DFT results

TiPt (P21/m) | DFT (r2SCAN) | ΔEf: -1.0 eV per atom
CrNb8S8Ta7 (P4mm, No. 99) | r2SCAN+rVV10 | G: 72 GPa | Young's modulus E: 177 GPa
CoO4Zn3 (P3m1, No. 156) | r2SCANh | magnetization M: 0.0 μB per atom
CaAlC2 (C2/m) | r2SCAN+rVV10 | theoretical density: 2.45 g cm⁻³ | decomposition energy (negative if stable): 186 meV/atom | energy of cohesion: 5.48 eV per atom
Cu2Ni3S4 (P321, No. 150), no spin | r2SCAN+rVV10 | theoretical density: 5.91 g cm⁻³ | energy of cohesion: 4.22 eV per atom | DOS at the Fermi level: 0.537 per eV per atom
FeMn (P4/nmm, No. 129), (001) slab | DFT (r2SCAN) | surface energy γ: 1.7 J/m2
YAl3Se6 (P2) | r2SCAN+rVV10 | mean atomic volume: 25 Å³/atom
t-triiron boride (I-4, No. 82) | DFT (r2SCAN) | maximum local magnetic moment: 2.65 μ_B | Js: 2.15 T | abs((N_↑ − N_↓)/(N_↑ + N_↓)) at EF: 33 % | magnetic energy difference ΔE = E_other − EFM (lowest-energy other order): 127 meV per magnetic atom; vs experimental value: saturation magnetisation 1.61 T (tetragonal, 298 K)